Computed values

Formula, Symmetry, System, Theory, Remark, Result
Ta3Pd, Cmmm, -, HSE12s, -, calculated bandgap 0.00 eV
MgY2F8(110) surface, C2/m, 11.0 Å thin film, HISS, -, calculated Eg^dir 9.246 eV
MnPt5(010) surface, Cmmm, 11.7 Å thin film, HSE06, -, net magnetic moment μ 0.96 Bohr magnetons per atom
MgTaRh2, I4/mmm, -, r²SCAN, -, density of electronic states g(E) within roughly 0.2 eV on either side of the Fermi level 0.344 states/eV per atom; average vF 5.689 10⁵ m/s
Cd6STe5, C222, "neutral point defect V(Te) (site 1 of 3), 24 atoms per supercell", GW (G0W0 from r2SCAN), -, calculated maximum gap around the Fermi energy 1.741 eV; calculated energy separation between the highest filled and lowest empty states 1.741 eV
Li4H16AsP3C4O12, P1, -, SCAN+rVV10, doubtful: it includes the strain energy of another functional's geometry, ΔE_mix vs. P21/c LiH4PCO3 and P21/c LiH4AsCO3 0.522 meV per atom
Nb6WPd(100) surface, I4/mmm, 9.2 Å thin film, r²SCAN, -, WF 4.34 eV
Rh2AgGa2, P4/mbm, "neutral point defect V(Ga), 30-atom cell, chemical potentials of the pure elements", MACE-MPA-0 (machine-learned potential), -, E_f 2.26 eV
ordered Na0.8Li0.2I, R-3m, "neutral point defect V(I) (site 2 of 3), 30 atoms per supercell", PBEsol, -, net spin magnetisation per cell 1 μ_B; largest on-site spin moment 0.034 μ_B
In3Te4, R-3m, "Sb substituting for In (site 1 of 2), 1 in 12", HISS, -, density of electronic states g(E) within roughly 0.4 eV on either side of the Fermi level 0.235 states/eV per atom
Cs4HF3, Pm-3m, "O substituting for F, 1 in 12", HSE06, doubtful: it includes the strain energy of another functional's geometry, ΔE_sub 4.09 eV
Ga2AlAsTe3, Cm, -, PBEsol, -, modulus of rigidity (Hill average) 24.32 GPa; modulus of elasticity (Hill average) 60.91 GPa; polycrystalline Poisson's ratio ν (Hill average) 0.252; polycrystalline longitudinal sound velocity 3.732 km/s; shear sound speed (polycrystalline) 2.149 km/s; Debye temperature from elastic constants 233.7 K
Mg2FeH6, Fm-3m, "neutral point defect V(Mg), 36 atoms per supercell", r²SCAN, -, average outward movement of the atoms coordinating the defect site 0.073 Å; greatest distance moved by any host atom 0.080 Å
V3Pt2, Fmmm, -, PBEsol, -, calculated bandgap 0.00 eV
Cs2NaTiCl6, Fm-3m, "(110) surface, 10.9 Å film", HSE06, -, net magnetic moment μ 0.10 Bohr magnetons per atom
Pd9Sn2Bi, P4/mmm, -, PET-OMAD-S (machine-learned potential), -, single-crystal elastic constant C44 57.20 GPa; polycrystalline Poisson's ratio ν (Hill average) 0.347